1. cubic Cs2KNiF6 in Fm-3m, no. 225, point defect Sr(Cs), 1 in 8: r2SCAN substitution energy E_sub -5.92 eV
2. monoclinic Zn3Ta2O8 in C2/c, no. 15, point defect Ca(Zn) (site 2 of 2), 1 in 6: r2SCAN substitution energy E_sub -3.40 eV
3. cubic PtCu3 in Pm-3m, no. 221, point defect Mo(Pt), 1 in 8: r²SCAN+SOC substitution energy E_sub 2.51 eV
4. monoclinic Nb3B4 in C2/m, no. 12, point defect Zr(Nb) (7-fold site), 1 in 15: SevenNet-0 (machine-learned potential) substitution energy E_sub 0.01 eV
5. tetragonal SrMg6Sn2 in P4/mmm, no. 123, point defect Bi(Sn), 1 in 8: SevenNet-0 (machine-learned potential) substitution energy E_sub -0.07 eV
6. cubic Cu3N in Pm-3m, no. 221, point defect Mo(Cu), 1 in 24: PET-OMat-S (machine-learned potential) substitution energy E_sub 2.03 eV
7. tetragonal AgCd2GaTe4 in I-42m, no. 121, point defect Ge(Ga), 1 in 4: HSE06 substitution energy E_sub 1.68 eV
8. D019 Mn3Ge, point defect W(Ge), 1 in 6: r2SCAN substitution energy E_sub 2.00 eV
9. orthorhombic TiMoAuAl in Pmmm, no. 47, point defect Hf(Ti), 1 in 8: HSE06 substitution energy E_sub 0.32 eV
10. Ta3WIr4 in Pmmm, Pd substituting for Ir (next to 4 Ir, 6 Ta and 2 W), 1 in 16: r2SCAN substitution energy E_sub 0.66 eV
11. tetragonal Ta2Si in I4/mcm, no. 140, point defect Cd(Si), 1 in 8: PBEsol substitution energy E_sub 3.61 eV
12. MnB in Cmcm, Fe substituting for Mn, 1 in 12: PBEsol substitution energy E_sub 0.14 eV
13. Pd13Al9 in P-3m1, In substituting for Al (site 1 of 3), 1 in 18: HSE06 substitution energy E_sub 0.82 eV
14. LaZn2Al2 in I4/mmm, Ga substituting for Al, 1 in 10: PBEsol substitution energy E_sub -0.12 eV
15. In2Ga3Sb5 in F222, S substituting for Sb (next to 4 Ga and 2 Sb), 1 in 15: AM05 (remark: doubtful: it includes the strain energy of another functional's geometry) substitution energy E_sub -0.40 eV
16. tetragonal Ga2Te5 in I4/m, no. 87, point defect Cu(Te) (4-fold site), 1 in 20: PBEsol (remark: doubtful) substitution energy E_sub 0.82 eV
17. orthorhombic Zr3TaSi2 in Fmm2, no. 42, point defect W(Ta), 1 in 6: PBEsol substitution energy E_sub 0.70 eV
18. tetragonal FeF3 in I4_1/amd, no. 141, point defect Ru(Fe), 1 in 8: r²SCAN+rVV10 substitution energy E_sub 3.17 eV
19. hexagonal InGaO3 in P63/mmc, V substituting for Ga, 1 in 6: r2SCAN substitution energy E_sub -0.75 eV
20. CoAgAl3 in P3m1, Sn substituting for Al (8-fold site), 1 in 18: PBEsol substitution energy E_sub 0.41 eV
21. wolframite-type ScNbO4 in P2/c, no. 13, point defect Mo(Nb), 1 in 4: r²SCAN+rVV10 (remark: doubtful: it includes the strain energy of another functional's geometry) substitution energy E_sub 3.42 eV
22. orthorhombic CaTiO3 in Pnma, Sc substituting for Ti, 1 in 8: r2SCAN substitution energy E_sub 2.18 eV
23. ScGaAlN3 in P63mc, P substituting for N (next to 3 Al and 1 Sc), 1 in 18: r²SCAN+D3(BJ) substitution energy E_sub 1.79 eV
24. tetragonal spinel CuRh2O4, point defect Se(O), 1 in 16: SevenNet-l3i5 (machine-learned potential) substitution energy E_sub 2.10 eV